Computed values

| formula | case | method | remark | result |
|---|---|---|---|---|
| short-circuited Ir/o-Hf0.5Zr0.5O2/Ir heterostructure (polar Pca2_1 phase, all layers (111)-oriented) | 10 cation planes thick, ordered alloy, fcc Ir strained to the oxide's in-plane lattice, abrupt single-domain model, P relative to fluorite (cubic), interface that P is directed toward | r2SCAN+rVV10 | not checked against measurements | 2D density of O(film)···Ir(electrode) close contacts 6.6 per nm²; shortest distance from a film oxygen atom to an electrode iridium atom 2.03 Å; mean interfacial bond length between film O and electrode Ir 2.08 Å; 2D density of Zr(film)···Ir(electrode) close contacts 15.5 per nm²; shortest distance from a film zirconium atom to an electrode iridium atom 2.88 Å; mean interfacial bond length between film Zr and electrode Ir 3.31 Å |
| a shorted capacitor of tetragonal (P4mm) KNbO3 (001) between Ir-ended IrAl(001) electrodes | 16 cation planes thick, ending in NbO2 below and KO above, CsCl-type IrAl strained to fit the film, abrupt single-domain model, polarized toward the top interface, reached by spontaneous reversal from the opposite polarity, at the interface that the polarization points toward | r2SCAN+rVV10 | not checked against measurements; the electrode is strained by up to 6.1% | 2D density of O(film)···Ir(electrode) close contacts 6.3 per nm²; shortest distance from a film oxygen atom to an electrode iridium atom 2.20 Å; mean interfacial bond length between film O and electrode Ir 2.20 Å; 2D density of K(film)···Ir(electrode) close contacts 31.7 per nm²; shortest distance from a film potassium atom to an electrode iridium atom 2.67 Å; mean interfacial bond length between film K and electrode Ir 3.52 Å |